First-principles data

Calculations on ordered In₀.₂Al₀.₈Sb [I4̄] with r2SCAN yield a volume of 30.5 Å³ per atom. With r2SCAN+U, we obtain for Na₂FeIO₆ [P2₁/c] a volume of 10.9 Å³ per atom. Calculations on La₄O₃N₂ [Cmcm] with PBE yield a volume of 17.9 Å³ per atom. With r2SCAN, we obtain for NiVO₃ [I4mm] a volume of 13.6 Å³ per atom. Calculations on MnRhPt₂ [P4/mmm] with r2SCAN yield a volume of 14.5 Å³ per atom. With r2SCAN+U, we obtain for FrFeF₃ [C2] a volume of 17.9 Å³ per atom. With r2SCAN+D4, we obtain for NH₃S₄Cl₂ [P1̄] a volume of 18.4 Å³ per atom. With r2SCAN, we obtain for CuHf₂N₂ [I4/mmm] (without spin polarization) a volume of 12.0 Å³ per atom. With r2SCAN+U, we obtain for MnB2O4 [P21] a volume of 8.4 Å³ per atom. Calculations on Tl₃VI₆ [R3] with r2SCAN+U+rVV10 yield a volume of 40.5 Å³ per atom. With r2SCAN, we obtain for Fe₅O₈ [P1̄] a volume of 10.0 Å³ per atom. Calculations on Y₂Bi₄Se₉ [P3̄m1] with r2SCAN+rVV10 yield a volume of 28.9 Å³ per atom. With r2SCAN+rVV10, we obtain for Na2MnCl6 [R-3] a volume of 22.6 Å³ per atom. Calculations on KUTaO₆ [P4/nmm] with r2SCAN yield a volume of 15.0 Å³ per atom. Calculations on BiB₃S₆ [P6₃/m] with HSE06+D3 yield a volume of 22.9 Å³ per atom. Calculations on MnNbBr₆ [C2] with r2SCAN+U+rVV10 yield a volume of 29.3 Å³ per atom. Calculations on NbI₂Br₂ [Immm] with r2SCAN+rVV10 yield a volume of 32.6 Å³ per atom. Calculations on Ni₃InH [Pm3̄m] with r2SCAN yield a volume of 10.4 Å³ per atom. With PBE, we obtain for IrF₄ [Fdd2] a volume of 13.9 Å³ per atom. Calculations on Na₂MnZrSe₄ [I4̄] with r2SCAN yield a volume of 30.0 Å³ per atom. With r2SCAN, we obtain for Th2Ru3Ir3B4 [Cmmm] a volume of 13.6 Å³ per atom. With r2SCAN, we obtain for LuMg₃ [C2/m] (without spin polarization) a volume of 24.2 Å³ per atom. Calculations on SbAsCl2F6 [Pmmn] with r2SCAN+D4 yield a volume of 18.7 Å³ per atom. With r2SCAN, we obtain for HfCd [P4/mmm] a volume of 20.8 Å³ per atom. Calculations on Sb₂O₂(SO₄) [I4̄2d] with PBE yield a volume of 20.1 Å³ per atom. Calculations on Hg₇F₁₃ [P4/mmm] with r2SCAN yield a volume of 14.5 Å³ per atom. Calculations on Na₂NiFeO₄ [P2/m] with r2SCAN+U yield a volume of 10.3 Å³ per atom. Calculations on NaU₂Cl₆ [P3̄] with r2SCAN yield a volume of 24.4 Å³ per atom. Calculations on Mn₃Co₃As₂S [P6̄2m] with PBE yield a volume of 12.2 Å³ per atom. Calculations on CrNb₃N₃ [Pm3̄m] with PBE yield a volume of 11.6 Å³ per atom. Calculations on NiPdCl₆ [R3̄] with r2SCAN+rVV10 yield a volume of 20.0 Å³ per atom. Calculations on RbSbSe₃ [P1̄] with optB86b-vdW yield a volume of 31.5 Å³ per atom.